First-principles data

When RaNp(PO4)2 [C2/c] is calculated with r2SCAN+U, the total magnetic moment per atom is 0.00 Bohr magnetons per atom.
When NaCo2TeO6 [R3] is calculated with r2SCAN+U, the total magnetic moment per atom is 0.30 Bohr magnetons per atom.
We ran r2SCAN on FeNi5Zn2 [I4/mmm] and found that its total magnetic moment per atom is 0.00 Bohr magnetons per atom.
We ran r2SCAN on Ag3O4 [P2_1/c] and found that its total magnetic moment per atom is 0.09 Bohr magnetons per atom.